Computed values

1. Zr2PdCu (P4/mmm, #123), uniaxial [110] strain of +2%, laterally clamped: BEEF-vdW density of states within about 0.2 eV of the Fermi level 1.175 states/eV per atom, mean Fermi velocity 3.126 10⁵ m/s, energy relative to the unstrained cell 3.711 meV/atom, uniaxial stress, positive in tension 3.330 GPa
2. O (Cmme, #67): LDA shear modulus (Hill average) 7.33 GPa, Young's modulus (Hill average) 19.48 GPa, energy relative to the C2/m structure -217.3 meV/atom, Poisson's ratio (Hill average) 0.329
3. Fe3Co2Ni (P-3m1, #164): AM05 net magnetic moment 2.11 μB/atom
4. Cu2CoAl4 (P4/mmm, #123): MACE-MPA-0 (machine-learned potential) lowest optical phonon at the zone centre (negative if imaginary) 93.12 cm⁻¹